| Compound | Space group | Functional | Result |
|---|---|---|---|
| C<sub>3</sub>Cr<sub>2</sub>Ta<sub>2</sub> | C2/m | HSE | V/N 10.7 Å^3/atom |
| Cu<sub>2</sub>GeSSe<sub>2</sub> | Imm2 | PET-MAD-S 1.6 (machine-learned potential) | ΔE<sub>f</sub> -0.32 eV atom⁻¹ |
| F<sub>6</sub>NiPRb | P3 | optPBE-vdW | highest spin magnetic moment among all atomic sites 1.606 Bohr magnetons |
| Ag<sub>2</sub>BaSn<sub>3</sub> | P6/mmm | r²SCAN | V/N 27.0 Å^3/atom |